First-principles data

With HSE06+D3(BJ), we obtain for AuNO₂F₆ in P2/m, #10 (at 1 GPa) (remark: without LO-TO splitting) a highest phonon wavenumber at q = 0 (without LO–TO splitting) of 2523 cm^-1. With SCAN, we obtain for TaNi₂Cu in Pmmm, #47 (remark: doubtful: it includes the strain energy of another functional's geometry) a ΔE_f of -0.11 eV per atom. Calculations on Ba₂ScO₃Cl in P4/nmm, #129 with r²SCAN yield a volume of 18.8 Å³ per atom. Calculations on Sc₂ZnGeO₆ in R3, #146 (+5.4% shear strain between [11-20] and [1-100]) with HSE06+BSE yield an index of refraction at 589 nm (excitons included) of 2.132. Calculations on NaLiCuPS4 in I-4 (+1.6% biaxial strain in the (001) plane) with r²SCAN yield a lattice strain Δd/d_0 of the (001) planes of -2.928 %. With r²SCAN, we obtain for Sc₄Al₃ in P6/mmm, #191 a volume of 20.3 Å³ per atom. Calculations on KLi₂AsS₄ in I4̄2m, #121 with AK13 yield an average high-frequency dielectric constant of 3.432, a directionally averaged long-wavelength refractive index of 1.853 and a linear birefringence (e-ray index minus o-ray index) of -0.003. Calculations on MgPSe2Br in C2/m with GGA-PBEsol yield a transverse acoustic velocity v_T in polycrystalline form of 2.098 km/s and a Debye temperature from elastic constants of 241.2 K. With DFT-LDA, we obtain for NaAgHgGeSSe₃ in P1, #1 (remark: doubtful: it includes the strain energy of another functional's geometry) a mixing energy relative to Ag₂HgGeSSe₃ and Na₂HgGeSSe₃ in the Cm structure of 12.96 meV/atom. With r²SCAN, we obtain for Si2N2O in Cmc21 (-1.5% uniaxial strain along [001]) a strain energy per atom of 2.965 meV/atom and an axial stress under uniaxial loading (tensile positive) of -4.961 GPa. Calculations on Mg₂Sc₂Au₂AgZn in P4̄m2, #115 with rVV10 yield a ΔE_f of -0.54 eV per atom. With HSE, we obtain for Fr₂MoOBr₅ in I4mm, #107 a calculated energy band gap of 2.51 eV. Calculations on TiVGe₄ in F222, #22 with r²SCAN+SOC yield a ΔE_f of -0.25 eV per atom. Calculations on CaCu in Cmcm, #63 (on the lattice of CaAu) with HSE (remark: without LO-TO splitting) yield a highest phonon wavenumber at q = 0 (without LO–TO splitting) of 175 cm^-1. With GGA-PBEsol, we obtain for Al₃P₂Sb in I4̄m2, #119 a calculated energy band gap of 0.90 eV. With HSE, we obtain for Cu₂GeSSe₂ in Cmc2₁, #36 a calculated energy band gap of 1.12 eV. With r²SCAN-L, we obtain for MgSnCl₆ in R3̄, #148 an electron effective mass of 0.80 m₀. Calculations on Y₃Ru₂Cu in P4/mmm, #123 with r²SCAN yield a density of 7.354 g cm⁻³, an average nearest-neighbor distance of 2.929 Å, a cell parameter a of 3.407 Å, a lattice parameter c of 10.36 Å and a mean distance between the copper site and the 14 closest atoms of 3.189 Å. Calculations on AuRhS₂ in R3̄m, #166 with HSE yield a calculated smallest direct gap of 2.432 eV. Calculations on AlGa₂NAs₂ in Imm2, #44 (+1.5% uniaxial strain along [100]) with SevenNet-l3i5 (machine-learned potential) yield a volume of 18.6 Å³ per atom. Calculations on Ta₂VC₂Si in I4mm, #107 with MACE-MPA-0 (machine-learned potential) yield a bulk elastic modulus of 215 GPa. Calculations on ordered Sn₀.₈₇₅Si₀.₁₂₅ in R3m, #160 (+0.75% biaxial strain in the (11-20) plane) with PET-OMAD-S (machine-learned potential) yield a volume of 33.0 Å³ per atom. Calculations on Cu₃AsTe₄ in I4̄2m, #121 with HSE (remark: doubtful: it includes the strain energy of another functional's geometry) yield a ΔE_f of -0.12 eV per atom. Calculations on BeNaAgSiSe₄ in I4̄, #82 (-2.4% uniaxial strain along [110], other dimensions held) with GGA-PBEsol (remark: without LO-TO splitting) yield a highest phonon wavenumber at q = 0 (without LO–TO splitting) of 520 cm^-1. Calculations on Cs₂CoClF₅ in I4mm, #107 with GGA-PBEsol (remark: doubtful) yield a bulk elastic modulus of 14 GPa. With r²SCAN, we obtain for LaRhGa5 in P4/mmm a volume of 19.4 Å³ per atom. Calculations on HgZn₇S₆Se₂ in P3m1, #156 with Stillinger-Weber (force field) yield a frequency of the lowest Γ-point optical mode (negative values denote imaginary frequencies) of 27.15 cm^-1. Calculations on ordered In₀.₅Al₀.₅N in R3̄m, #166 with r²SCAN yield a cell parameter a of 3.076 Å, a lattice parameter c of 15.29 Å, a density of 6.753 g cm⁻³, an average nearest-neighbor distance of 2.140 Å, a minimum distance from Al to its nearest neighbors of 2.091 Å and a maximum distance from Al to its first-shell neighbors of 2.091 Å. With GGA-PBEsol, we obtain for Ag2RuBr6 in Fm-3m (remark: not the ground state) a density of states within about 0.2 eV of the Fermi energy of 0.546 states/eV per atom, a spin polarization P close to the Fermi level of -36.77 % and a largest single-site spin moment (m_max) of 1.133 μB. With r²SCAN, we obtain for Hf₃Zn₂In in P4/mmm, #123 a density of states within about 0.2 eV of the Fermi energy of 0.728 states/eV per atom. With B1WC, we obtain for Ag₂GeTe₂S in Cmc2₁, #36 (at 3 GPa) a calculated energy band gap of 0.86 eV. With r²SCAN, we obtain for Y₂Ir₂In in Immm, #71 (+3% biaxial strain in the (100) plane, other dimensions held) (remark: without LO-TO splitting) a highest phonon wavenumber at q = 0 (without LO–TO splitting) of 162 cm^-1.